Simulation summary

In experiments on Nb2O5 (phase not stated), the formation enthalpy is -1940 kJ/mol. We ran DFT-LDA on diniobium pentoxide (Pbam) (remark: doubtful: it includes the strain energy of another functional's geometry) and found that its ΔHf is -2.94 eV atom⁻¹. In experiments on TiO2 (P42/mnm), the formation enthalpy is -225.7 kcal/mol (rutile). When rutile TiO2 (P42/mnm) is calculated with DFT (PBEsol), the ΔHf is -3.14 eV atom⁻¹.